DFT results

compound; case; method; remark; ²H C_Q magnitude (mean of 31 sites) [MHz]; magnitude of the ²H NQCC C_Q, lowest of 31 sites [MHz]; highest absolute value of C_Q(²H) across 31 sites [MHz]; ²H NQCC (C_Q) magnitude scatter (1σ, N = 31 sites) [MHz]; magnitude of the ²H quadrupole coupling constant C_Q (e²qQ/h), mean of 5 sites bonded to 1 Ga [MHz]; magnitude of the ²H quadrupole coupling constant C_Q (e²qQ/h), mean of 6 sites bonded to 1 Ga and 1 Zn [MHz]
amorphous mixed oxide of indium, gallium and zinc in the atomic proportions 1:3:2; H on metal at interstitial H (charge -1); HSE06 on r2SCAN geometries; "such values missed their lab check, which had only other elements; a learned potential made the glass; some sites aren't minima in HSE06; some sites include a lasting rearrangement of the glass; most sites probably have a lower form"; 0.060; 0.025; 0.104; 0.019; 0.075; 0.069